Computed values

With DFT (r2SCAN), we obtain for Ga2MgN4Sn (space group I-42m) an E_form of -0.53 eV/atom.